Simulation summary

r2SCAN meta-GGA gives trigonal Ir2YO6(11-20) in P-31m (5.2 Å thick) (remark: not the ground state) a specific surface energy of 1.45 J m-2. DFT (PBEsol) gives hexagonal Ga3RuY3Ge2 in P-62m a calculated VBM–CBM gap of 0.00 eV. SevenNet-0 (machine-learned potential) predicts that Hg substituting for Al in Au7Al3 in P63mc (1 in 12) has a substitutional energy of 0.97 eV. r2SCAN meta-GGA gives the (110) surface of TiPt2Cu in P4/mmm (11.4 Å film) a work function of 4.77 eV. HSE06 hybrid DFT gives a neutral Mg-on-Cd antisite in MgCdS2 in Pmc21 (32-atom cell, from the pure elements) a defect formation energy of -1.57 eV. HLE17 predicts that a Cd atom occupying a vanadium lattice site (Cd_V) in monoclinic VTiCl6 in C2/m (1 of 4 replaced) (remark: doubtful) has a cell spin magnetic moment of 9 μB and a largest local magnetic moment (spin contribution) of 2.454 μB. HSEsol gives monoclinic SnSi2Ge3(100) in C2/m (film thickness: 17.2 Å, termination: H) an IP of 4.73 eV. r2SCAN+rVV10 predicts that tetragonal WV2 in I4/mmm has an electronic density of states near the Fermi level (within about 0.4 eV) of 1.163 states/eV per atom. HSE06 hybrid DFT gives a neutral Ti-on-Zn antisite in TiRh5Zn2 in I4/mmm (32-atom cell, from the pure elements) (remark: doubtful: it includes the strain energy of another functional's geometry) a defect formation energy of -1.28 eV. DFT (PBEsol) gives a C atom occupying an O lattice site (C_O) (next to 1 Nb) in tetragonal NbKO3 (1 of 18 replaced) a cell spin magnetic moment of 2 μB and a largest local magnetic moment (spin contribution) of 1.041 μB. MN15-L predicts that a neutral Sc-on-Sb antisite in ScPd5Sb in P4/mmm (28-atom cell) has an electronic density of states near the Fermi level (within about 0.4 eV) of 0.245 states/eV per atom. DFT (PBEsol) gives a Mo atom occupying a W lattice site (Mo_W) (next to 8 W) in cubic W5V3 in Im-3m (1 of 20 replaced) a substitutional energy of -0.03 eV. HSE06 hybrid DFT predicts that the (110) surface of Y3CuO6 in P-1 (5.8 Å film) has a calculated VBM–CBM gap of 2.51 eV. HSE06 hybrid DFT predicts that orthorhombic Al2AgPd6 in Fmmm has an electronic density of states near the Fermi level (within about 0.4 eV) of 0.263 states/eV per atom. r2SCAN+D3(BJ) gives a P atom occupying a S lattice site (P_S) (next to 1 Pd and 2 Sn) in monoclinic SnPdS4 in C2/m (1 of 36 replaced) a lattice parameter a of 11.12 angstrom, a cell parameter along the b axis of 3.618 angstrom, a length of lattice vector c of 6.193 angstrom, a mean dopant–neighbour distance over the 3 closest atoms of 2.500 angstrom and a per-atom volume change ΔV/V0 of -0.484 %. r2SCAN meta-GGA gives HfZrTiSe6 in P312 (remark: doubtful: it includes the strain energy of another functional's geometry) a ΔE_mix vs. P-31m Hf2TiSe6 and P-31m Zr2TiSe6 of 0.260 meV per atom.